DFT results

Task: estimate the ωB97M-V/SMD//B3LYP-D4 result for the third transition state in the aqueous cleavage of the Ge-H bond of Ge(GeH3)(OH)2-H (a cluster model of germanium) by F⁻ (3 further explicit waters, etchant at 1 mol/L, associative path; at this point: 2 H transfers).
Answer: IAO partial charge of the central Ge 1.37 e and IAO charge on the leaving H -0.38 e

Q: What does r2SCAN ΔSCF give for a Hf atom (bonded to 8 O at 2.14 to 2.28 Å; 3.1 Å into the monoclinic HfO2(010) from the electrode's outer plane) in a stack of TiN(001)/m-HfO<sub>2</sub>(010)/TiN(001) stack with 3.7 extra O atoms per nm² (remark: atoms' shifts narrowly missed their lab check; one small model of the interface; a final state screened by an electron from the metal, up to 1 eV under the poorly screened one; the shift's zero is unsure by a few tenths of an eV; the frozen core made Hf's shifts 21% too large in test molecules)?
A: The Hf 4f binding energy shift relative to the average in monoclinic HfO<sub>2</sub>(010) at 3 to 5.5 Å from the metal is 0.26 eV.

Task: estimate the RPBE//r2SCAN+rVV10 result for the reaction GaCH3(g) → GaCH3* (adsorption of a growth species) on clean InN(0001) with a 2×2 In-adatom reconstruction (surface supercell of 1.30 nm²) (remark: not checked against measurements; its electronic state is in doubt).
Answer: reaction energy for adsorption (negative if exothermic) -1.64 eV

Task: estimate the r2SCAN ΔSCF on r2SCAN+rVV10 geometries result for a Cl atom (bonded to 3 Mo of the surface; one of 3 alike) of reacted InCl3 (split into In (on Mo) and 3 × Cl (on Mo)) on pristine Mo(110) (coverage 0.89 × 10¹⁴ cm⁻²) (remark: its lab check passed, but had no case like this; other products may be lower).
Answer: Cl 2p3/2 BE (vs. E<sub>F</sub>, one-point calibration to experiment) 199.35 eV

Task: estimate the rev-vdW-DF2 result for an ordered monolayer of the carboxylic acid C11H5F17O2 (R-COOH → RCOO* + H*, R = 1H,1H,2H,2H-perfluorodecyl, H* on a surface anion) on bare monoclinic ZrO<sub>2</sub>(-111) substrate (surface density 3.38 molecules per nm², 3 in each cell) (remark: not checked against measurements).
Answer: reaction energy per molecule relative to the uncoated surface and gas-phase molecules (negative = favorable) -2.74 eV and SAM formation energy per area vs the unfunctionalized surface and gas-phase precursor (favorable when negative) -9.3 eV/nm²

Q: What does r2SCAN+rVV10//rev-vdW-DF2 give for the reaction Ru(tmm)(CO)3* → Ru(CO)3* + tmm* on Ru(0001) precovered with 3.8 NH per nm² (1.59 nm² cell, tmm: trimethylenemethane) (remark: the same calculation in rev-vdW-DF2 missed its lab check on clean surfaces' barriers; an adsorbed state may be short-lived; the barrier may be too high, as the path starts above the reactants' lowest state; DFT didn't follow the whole path)?
A: The reaction barrier measured from the adsorbed reactant is 0.94 eV.

Task: estimate the LC-ωPBE-D3(BJ)/SMD//B3LYP-D4 result for the aqueous cleavage of the Si-C bond of Si(CH3)2(OH)-CH3 (a cluster model of a low-k organosilicate) by water (3 further explicit waters, in pure water, dissociative path) (remark: this method missed its lab check).
Answer: Gibbs free energy of the reactant complex relative to the separated reactants at 25 °C 15.9 kJ/mol, Gibbs energy of the first transition state relative to the separated reactants (Si-C breaks and 3 H transfers, 25 °C) 203.8 kJ/mol, ΔG(intermediate) vs. separated reactants (bond broken, site left vacant, 25 °C) 123.2 kJ/mol and relative free energy of the product complex (PC) at 25 °C, with the sum of the isolated reactants set to zero -80.8 kJ/mol

Q: What does r2SCAN+rVV10 give for Sb-doped m-ZrO<sub>2</sub> (P21/c), 6.25 cat% Sb, with 1.56% compensating O vacancies (relaxed lattice parameters and positions (zero stress), one Zr<sub>30</sub>Sb<sub>2</sub>O<sub>63</sub> SQS, no configurational averaging) (remark: not checked against measurements)?
A: The bulk modulus K (VRH) is 152 GPa and the isotropic aggregate shear modulus, (G<sub>V</sub> + G<sub>R</sub>)/2 is 86 GPa.

Task: estimate the PBE0-D3(BJ)//ωB97X-D3(BJ) result for gaseous Ga(acac)2 (name: bis(acetylacetonato)gallium) (remark: not checked against measurements).
Answer: vertical IE 4.97 eV, adiabatic ionization energy 4.58 eV, EA_vert 0.70 eV, adiabatic electron affinity (rearranged anion) 1.68 eV and VDE of the rearranged anion 3.52 eV

Task: estimate the rev-vdW-DF2//r2SCAN+rVV10 result for the etch step (*Si)SiF3 + HF(g) + H2O(g) → *SiH + H2O(g) + SiF4(g) (HF breaking the last Si-Si back bond, with H2O as the proton's relay; once the site has reacted with 2 HF) on Si(111) with a full layer of H, one on each top Si atom (cell area 1.15 nm²) (remark: r2SCAN+rVV10 missed its lab check on barriers; a lower path may exist).
Answer: reaction barrier with respect to the adsorbed reactant 1.15 eV, transition-state energy relative to the separated reactants 0.41 eV, reverse barrier from the adsorbed products 1.76 eV and overall energy barrier, desorption included (largest energy rise from any state to any later state) 1.17 eV

Q: What does B2GP-PLYP-D3(BJ)//ωB97X-D3(BJ) give for gas-phase POBr<sub>3</sub> fragmenting into PBr<sub>3</sub> and atomic oxygen (remark: not checked against measurements)?
A: The BDE(0 K) is 5.05 eV.

Task: estimate the LAK on r2SCAN geometries result for a Ga atom (bonded to 4 O; 2.39 Å from the defect) at interstitial H (charge -1; as H on metal; nearest metals Ga at 1.7 Å, Zn at 1.9 Å, Ga at 2.4 Å, Ga at 2.6 Å and Ga at 3.2 Å) in amorphous InGaZnO<sub>4</sub> generated with a cooling rate of 3 K/ps (remark: such values missed their lab check; a learned potential made the glass; usually not the lowest form at this charge).
Answer: C_Q (e²qQ/h) of ⁷¹Ga 30.9 MHz

Q: What does r2SCAN + Boltzmann transport with a constant mean free path give for intermetallic BaCd<sub>11</sub> (space group No. 141) (r2SCAN-relaxed structure) (remark: this method missed its lab check; the mean Hall coefficient's sign depends on the scattering that is assumed; the bands' parts of the mean Hall coefficient nearly cancel, so unequal scattering could change even its sign)?
A: The normal Hall coefficient at 295 K (low field along a, negative for n-type conduction) is 2.67 ×10⁻¹⁰ m³/C, the R<sub>H</sub> (ordinary, B → 0, B ∥ c, T = 295 K, negative if electron-like) is -5.12 ×10⁻¹⁰ m³/C and the ordinary Hall coefficient R<sub>0</sub> in the weak-field limit at 295 K, averaged over directions (negative for electron-like carriers) is 0.073 ×10⁻¹⁰ m³/C.

Task: estimate the scalar-relativistic PBE0 result for an isolated pair of neutral Rb and Nb atoms (lowest electronic state found, relative to the separate atoms) (remark: not checked against measurements).
Answer: interatomic potential at 0.7 Å 747.5 eV, interatomic potential at 0.8 Å 472.9 eV, interatomic potential at 0.9 Å 306.7 eV, interatomic potential at 1 Å 200.8 eV, interatomic potential at 1.1 Å 133.4 eV and interatomic potential at 1.2 Å 89.12 eV

Q: What does RPBE ΔSCF on r2SCAN+rVV10 geometries give for a Hf atom (bonded to 4 N, and to 3 Rh of the surface) of intact adsorbed Hf(NMe2)4 on pristine Rh(111) (coverage 1.01 × 10¹⁴ cm⁻²) (remark: not checked against measurements; less sure for a transition metal in a compound)?
A: The core-level Hf 4f7/2 binding-energy shift (relative to Hf bonded to 4 N in gaseous Hf(NMe2)4, after adding the adsorbate-free surface's work function) is -0.01 eV.

Task: estimate the ωB97X-D3(BJ) result for gaseous TiCpF⁻ (quartet, anion of: (cyclopentadienyl)fluorotitanium) (remark: a ground state's spin is unsure).
Answer: zero point energy (ZPE) 2.287 eV

Q: What does TASK on r2SCAN+rVV10 geometries give for a wurtzite-phase Al<sub>0.67</sub>Sc<sub>0.33</sub>N(0001) layer between two platinum (111) contacts held at the same potential (8 cation planes thick, ordered alloy with zigzag chains of the rarer cation, at -2% biaxial strain, fcc Pt strained to fit the film, abrupt single-domain model) (remark: the same calculation in HSE06 missed its lab check)?
A: The n-type SBH (polarization away from the interface) is 2.60 eV, the Schottky barrier for electrons Φ<sub>Bn</sub> (P toward the contact) is 3.02 eV, the Schottky barrier for holes Φ<sub>Bp</sub> (P away from the contact) is 1.68 eV and the depth of the valence-band maximum below the electrode Fermi level (P toward the interface) is 1.26 eV.

Task: estimate the r2SCAN+rVV10 result for tetrakis(dimethylamido)hafnium adsorbed on a full inhibitor layer of trichloro(propyl)silane (bound by Si(nPr)Cl3 + H* → SiC3H7Cl2* + HCl; 2.6 per nm²) on amorphous Si3N4 with 4.3 NH2 and 4.3 NH per nm² (1.16 nm² cell) (remark: not checked against measurements; one patch of a glass that a learned potential made; the slab has a lower form).
Answer: non-dissociative adsorption energy (negative if bound) -0.79 eV

Q: What does RPBE ΔSCF on r2SCAN+rVV10 geometries give for an F atom (bonded to C; one of 6 alike) of intact adsorbed hexafluoroacetylacetone (enol) on bare RuAl (110) substrate (coverage 1.00 × 10¹⁴ cm⁻²) (remark: its lab check passed, but had no case like this)?
A: The F 1s BE (vs. E<sub>F</sub>, one-point calibration to experiment) is 687.38 eV.

Task: estimate the harmonic transition-state theory on optB88-vdW//rev-vdW-DF2 result for the reaction W(N(CH3)2)* → W* + N(CH3)2* on Si-terminated tetragonal WSi2(112) (remark: the same calculation in rev-vdW-DF2 missed its lab check on barriers; the saddle has no imaginary mode on a rigid slab; the barrier may be too low, as DFT didn't follow the whole path).
Answer: log10(k<sub>f</sub>/s⁻¹) at 200 °C -2.0, log10(k<sub>f</sub>/s⁻¹) at 300 °C 0.3, log10(k<sub>f</sub>/s⁻¹) at 400 °C 1.9 and log10 k<sub>b</sub> (s⁻¹ per site, unit coverages) at 300 °C 6.0

Task: estimate the DFT-r2SCAN result for an interstitial hydrogen atom in HfO<sub>2</sub> (hafnium oxide) (space group No. 29) (charge +1, C1 symmetry, local vibrational mode: the 3rd highest of 3, a bend or wag of H across its bond to O) (remark: may lie within the host's longitudinal optical band).
Answer: ¹⁶O → ¹⁸O isotope shift of the harmonic frequency for an O atom 0.97 Å from the defect H atom -2.2 cm^-1

Q: What does PBE0-D3(BJ)//ωB97X-D3(BJ) give for the product complex of the gas-phase abstraction PtF6 + SiH3 → PtF5 + SiH3F (doublet) (remark: not checked against measurements; strong spin-orbit coupling is left out)?
A: The relative enthalpy at 298 K (vs. separated reactants) is -504.5 kJ/mol.

Q: What does DFT-r2SCAN give for V_O–H complex near the a-HfO<sub>2</sub>/a-In<sub>3</sub>GaZn<sub>2</sub>O<sub>8</sub> interface (a-In<sub>3</sub>GaZn<sub>2</sub>O<sub>8</sub> side of interface 1, d = 1.2 Å) (remark: one site in one model; the defect moves or rebonds away from this site; a lower structure may be missing; the passivant doesn't stay bonded at the defect; a nearby site is lower; a lower state of another sort isn't counted; includes a wider rearrangement of the stack; its depth differs with its charge; not checked against measurements)?
A: The H binding energy with E<sub>F</sub> at the valence band edge of a-In<sub>3</sub>GaZn<sub>2</sub>O<sub>8</sub> (free-atom reference, positive = bound) is 2.40 eV.

Task: estimate the r2SCAN+rVV10 result for wurtzite AlN with Sc on 25% of the cation sites ((0001) film at +3% biaxial strain, one quasi-random Al36Sc12N48 cell, single domain) (remark: not checked against measurements).
Answer: piezoelectric tensor element e33 3.21 C m⁻², piezoelectric tensor element e31 -0.63 C m⁻², piezoelectric tensor element e15 -0.08 C m⁻² and piezoelectric modulus e<sub>31</sub>,f of a laterally clamped film -2.93 C m⁻²